| crystal | case | functional | remark | result |
|---|---|---|---|---|
| gas-phase dissociation Y(iPr)Cl2⁺ → YCl2⁺ + iPr | - | ωB97M-V//ωB97X-D3(BJ) | not checked against measurements | dissociation energy D_0 1.59 eV |
| reaction of Si(OSiH₃)₃–OH (model compound for SiO₂) with H₃PO₄ and the H₃O⁺ ion that cleaves the Si–O linkage in water | explicit solvation by 3 extra waters, 1 molar etchant in preassociated form, associative channel | ωB97M-V/SMD//B3LYP-D4 | this method missed its lab check | gas-phase electronic contribution to the activation free energy at 25 °C -46.8 kJ mol⁻¹; continuum solvation contribution to the Gibbs energy of activation at 25 °C 37.2 kJ mol⁻¹; zero-point vibrational energy (ZPVE) contribution to the Gibbs energy of activation at 25 °C 10.7 kJ mol⁻¹; finite-temperature enthalpy correction to the Gibbs free energy barrier (without ZPVE) at 25 °C -4.1 kJ mol⁻¹ |